{"formula": "o-hafnia", "sg": "Pca2₁", "case": "N_O–N_O complex, charge +3, spin 1/2, on the O site with 3 Hf at a mean 2.10 Å and the O site with 4 Hf at a mean 2.18 Å, about C1 symmetry, nucleus: O with 4 Hf at 2.14 to 2.28 Å, 4.39 Å from the atom with the most spin", "xc": "r2SCAN on HSE06 geometries", "remark": "the electron may be partly the host's own; the sign means little, as η is near 1", "oxygen-17 quadrupole coupling constant (QCC) [MHz]": -0.69}
{"formula": "baddeleyite (zirconium dioxide)", "case": "C_O–Cl_O complex, charge -2, spin 1/2, on the O site with 4 Zr at a mean 2.21 Å and the O site with 3 Zr at a mean 2.09 Å, about C1 symmetry, nucleus: O with 4 Zr at 2.15 to 2.28 Å, 3.75 Å from the atom with the most spin", "xc": "DD-PBE0 on HSE06 geometries", "remark": "the sign means little, as η is near 1", "oxygen-17 quadrupole coupling constant (QCC) [MHz]": -0.45}
{"formula": "corundum (aluminum oxide)", "case": "Y_Al–Y_Al complex, charge -1, spin 1/2, about C1 symmetry, nucleus: O with 2 Al at 1.79 to 1.94 Å and 2 Y at 2.08 to 2.18 Å, 2.08 Å from the atom with the most spin", "xc": "r2SCAN on HSE06 geometries", "oxygen-17 quadrupole coupling constant (QCC) [MHz]": -4.32, "spin density integrated over the atom's Voronoi cell [electrons]": 0.062}